We ran r2SCAN+rVV10 on Cu4Se3S (#156) and found that its plasma energy (minimum over polarisation directions) is 3.51 eV, its plasma frequency anisotropy ωp,mid/ωp,max along the principal axes is 1, its solar absorptance of a flat surface is 39 %, its luminous transmittance in daylight (10 nm film) is 81 %, its LSPR quality factor −ε′/ε″ (λ = 1064 nm) is 1.00 and its reflectance at 1064 nm is 76 %.
When Sr2YO3 (#71) is calculated with r2SCAN+rVV10, the plasma energy (minimum over polarisation directions) is 4.01 eV, the plasma frequency anisotropy ωp,mid/ωp,max along the principal axes is 0.99, the solar absorptance of a flat surface is 34 %, the luminous transmittance in daylight (10 nm film) is 94 %, the LSPR quality factor −ε′/ε″ (λ = 633 nm) is 3.25 and the reflectance at 633 nm is 77 %.
When Lu2Hf5N8 (#139) is calculated with r²SCAN, the plasma energy (minimum over polarisation directions) is 4.77 eV, the plasma frequency anisotropy ωp,mid/ωp,max along the principal axes is 1, the solar absorptance of a flat surface is 50 %, the luminous transmittance in daylight (10 nm film) is 88 %, the LSPR quality factor −ε′/ε″ (λ = 633 nm) is 0.00 and the reflectance at 633 nm is 8 %.
When BiHg2TaO3F3 (#7) is calculated with r2SCAN+rVV10, the plasma energy (minimum over polarisation directions) is 0.06 eV, the plasma frequency anisotropy ωp,mid/ωp,max along the principal axes is 0.58, the solar absorptance of a flat surface is 63 %, the luminous transmittance in daylight (10 nm film) is 73 %, the LSPR quality factor −ε′/ε″ (λ = 633 nm) is 0.00 and the reflectance at 633 nm is 39 %.
When Ba5Bi6O18 (#150) is calculated with r²SCAN, the plasma energy (minimum over polarisation directions) is 3.59 eV, the plasma frequency anisotropy ωp,mid/ωp,max along the principal axes is 0.98, the solar absorptance of a flat surface is 56 %, the luminous transmittance in daylight (10 nm film) is 86 %, the LSPR quality factor −ε′/ε″ (λ = 633 nm) is 0.00 and the reflectance at 633 nm is 3 %.
When ScZr6N8 (#225) is calculated with r²SCAN, the plasma energy (minimum over polarisation directions) is 5.44 eV, the plasma frequency anisotropy ωp,mid/ωp,max along the principal axes is 1, the solar absorptance of a flat surface is 47 %, the luminous transmittance in daylight (200 nm film) is 6 %, the LSPR quality factor −ε′/ε″ (λ = 555 nm) is 0.00 and the reflectance at 555 nm is 12 %.
When Li2Mg4Pd4GeSb3 (#35) is calculated with r2SCAN+rVV10, the plasma energy (minimum over polarisation directions) is 4.52 eV, the plasma frequency anisotropy ωp,mid/ωp,max along the principal axes is 0.99, the solar absorptance of a flat surface is 44 %, the luminous transmittance in daylight (10 nm film) is 68 %, the LSPR quality factor −ε′/ε″ (λ = 633 nm) is 0.00 and the reflectance at 633 nm is 9 %.
We ran r2SCAN+rVV10 on LiTaO2 (#166) and found that its plasma energy (minimum over polarisation directions) is 0.82 eV, its plasma frequency anisotropy ωp,mid/ωp,max along the principal axes is 1, its solar absorptance of a flat surface is 38 %, its luminous transmittance in daylight (10 nm film) is 71 %, its LSPR quality factor −ε′/ε″ (λ = 633 nm) is 3.28 and its reflectance at 633 nm is 64 %.